First-principles data

At the N12-SX level, InVAsF6 (P3, #143) (lattice parameters set to VInSbF6 values) shows a magnetic moment per atom of 0.33 μB/atom. According to LDA+U, Co2BaF6 (P-31m, #162) (ε_[11-20] = +2.4%, uniaxial) has a magnetic moment per atom of 0.67 μB/atom. According to HSE, FeVSb (P6_3/mmc, #194) (ε_[1-100] = +3%, uniaxial) (remark: doubtful) has a magnetic moment per atom of 0.77 μB/atom. According to GGA-PBEsol, GaCu2Mn (Fm-3m, #225) has a magnetic moment per atom of 0.88 μB/atom. According to HISS, Co10SiGe (Imm2, #44) (remark: doubtful: the cell isn't fully relaxed) has a magnetic moment per atom of 1.68 μB/atom. At the PBEsol+U+SOC level, FeRbO6Cl (P312, #149) shows a magnetic moment per atom of 0.22 μB/atom. According to HISS, GaFeRh2 (P4/mmm, #123) has a magnetic moment per atom of 1.17 μB/atom. At the BLYP level, Mn3FeNi2 (P4/mmm) (+3% biaxial strain in the (110) plane) (remark: doubtful: the cells may be in different spin or electronic states, so their differences needn't come from the stated change) shows a magnetic moment per atom of 2.33 μB/atom.